First-principles data

Crystal; Space group; Theory; Result
thallium gallium oxide (TlGaO2); R32; r²SCAN+rVV10; "theoretical density 8.29 g/cm3; signed distance to the hull of all other phases (positive above) -10 meV atom⁻¹; E_coh 4.38 eV atom⁻¹"
strontium cadmium arsenide (Sr2CdAs2); Cmc2_1; r²SCAN; "theoretical density 5.01 g/cm3; signed distance to the hull of all other phases (positive above) -77 meV atom⁻¹; E_coh 3.23 eV atom⁻¹"
Lu-Mg-Ni-Cd compound Lu2MgNiCd; Cmcm; r²SCAN; "theoretical density 8.33 g/cm3; signed distance to the hull of all other phases (positive above) 50 meV atom⁻¹; E_coh 3.49 eV atom⁻¹; density of states at the Fermi energy 0.46 per eV per atom"
ordered W0.5Mo0.5C; P-6m2; r²SCAN; "theoretical density 12.15 g/cm3; signed distance to the hull of all other phases (positive above) 2 meV atom⁻¹; E_coh 7.37 eV atom⁻¹; density of states at the Fermi energy 0.17 per eV per atom"
Sr-Mg-Ni-Zn compound SrMgNi3Zn; P-6m2; r²SCAN; "theoretical density 5.97 g/cm3; signed distance to the hull of all other phases (positive above) 109 meV atom⁻¹; E_coh 3.22 eV atom⁻¹; density of states at the Fermi energy 0.55 per eV per atom"
IrTeI; P3m1; vdW-DF-cx; "theoretical density 9.14 g/cm3; signed distance to the hull of all other phases (positive above) 71 meV atom⁻¹"
Dy-Rh-Sn compound DyRhSn; P-62m; r²SCAN; "theoretical density 10.21 g/cm3; signed distance to the hull of all other phases (positive above) -85 meV atom⁻¹; density of states at the Fermi energy 0.61 per eV per atom"
thorium copper silicide (ThCu2Si2); I4/mmm; r²SCAN+rVV10; "theoretical density 8.42 g/cm3; signed distance to the hull of all other phases (positive above) -83 meV atom⁻¹; E_coh 5.46 eV atom⁻¹; density of states at the Fermi energy 0.26 per eV per atom"
Sr-Tl-Al compound SrTl2Al2; I4/mmm; r²SCAN+rVV10; "theoretical density 7.01 g/cm3; E_coh 2.95 eV atom⁻¹; density of states at the Fermi energy 0.31 per eV per atom"
YCu; Pm-3m; PBE; "theoretical density 6.00 g/cm3; signed distance to the hull of all other phases (positive above) 19 meV atom⁻¹; E_coh 4.11 eV atom⁻¹; density of states at the Fermi energy 0.57 per eV per atom"
Nb-Au compound NbAu2; P6/mmm; r²SCAN; "theoretical density 15.66 g/cm3; signed distance to the hull of all other phases (positive above) -29 meV atom⁻¹; E_coh 4.59 eV atom⁻¹; density of states at the Fermi energy 0.27 per eV per atom"
ZrTa4B10; P-6m2; r²SCAN; "theoretical density 10.38 g/cm3; signed distance to the hull of all other phases (positive above) 35 meV atom⁻¹; E_coh 7.40 eV atom⁻¹; density of states at the Fermi energy 0.09 per eV per atom"